Within DFT (r2SCAN), the (1 1 0) surface of MgVO<sub>3</sub> (Cmcm) (14.0 Å film) is found to have a maximum spin magnetic moment on a single atom of 0.790 μ_B.